1. amorphous SiO2 with 4.1 OH/nm², reaction O-H* + Mo(cht)(CO)3 → O-Mo(CO)3(cht·H)* (Mo(cht)(CO)3 = tricarbonyl(cycloheptatriene)molybdenum) at a full inhibitor layer of (dimethylamino)trimethylsilane (bound by SiMe3(NMe2) + H* → SiC3H9* + C2H7N; 2.8 per nm²), less one molecule per cell,, 1.45 nm² of surface per supercell: rev-vdW-DF2//r²SCAN+rVV10 (remark: not checked against measurements; from a constrained structure, not a true saddle; one patch of a glass that a learned potential made; the slab has a lower form) saddle-point energy relative to the isolated reactants 0.77 eV, ΔE‡ (from the adsorbed state) 1.46 eV, increase in TS energy caused by the inhibitor, relative to the uninhibited surface, each at its best site 0.72 eV